Simulation summary

NiB/AlGaN2(10-10) interface by r²SCAN → interface energy 1.35 J m⁻²
Pd3P/SiGe(110) interface by r²SCAN → interface energy 0.09 J m⁻²
ScCu/Si(111) interface by r²SCAN → interface energy -0.66 J m⁻²
Nb3Au2/In2AsP(110) interface by r²SCAN → interface energy 0.31 J m⁻²
Sb on InP(001) by r²SCAN → interface energy 0.49 J m⁻²
TaAl3/Ge(100) interface by r²SCAN → interface energy 1.16 J m⁻²
ScAs/c-BN(110) interface by r²SCAN → interface energy 2.89 J m⁻²
NiSi2/Ga2AsSb(001) interface by r²SCAN → interface energy 1.00 J m⁻²
TiIr3/GaN(000-1) interface by r²SCAN → interface energy 1.68 J m⁻²
Pd/H-terminated diamond(110) interface by r²SCAN → interface energy 0.52 J m⁻²
Y3Ge5/InP(100) interface by r²SCAN → interface energy -0.28 J m⁻²
PtAl2/CdS(10-10) interface by r²SCAN → interface energy 0.59 J m⁻²
NbNi3/BeTe(110) interface by r²SCAN → interface energy 1.33 J m⁻²
YC2 on Si(001) by r²SCAN → interface energy 0.09 J m⁻²
Hf5Ga3/Ga2AsSb(110) interface by r²SCAN → interface energy 0.15 J m⁻²
Ca/BP(001) interface by r²SCAN → interface energy -1.41 J m⁻²
Zr/CdS(000-1) interface by r²SCAN → interface energy -2.00 J m⁻²
ScCo on Ge(111) by r²SCAN → interface energy -0.02 J m⁻²
VSi2 on GaP(110) by r²SCAN → interface energy 1.58 J m⁻²
MgY/4H-SiC(000-1) interface by r²SCAN → interface energy 0.84 J m⁻²
Zr5Si3/Si(111) interface, with interfacial As by r²SCAN → interface energy 0.54 J m⁻²
LaRh3 on ZnTe(001) by r²SCAN → interface energy -0.46 J m⁻²
Nb5Si3/Si(100) interface, with interfacial As by r²SCAN → interface energy 1.44 J m⁻²
Rh2P/Ge(100) interface by r²SCAN → interface energy 0.78 J m⁻²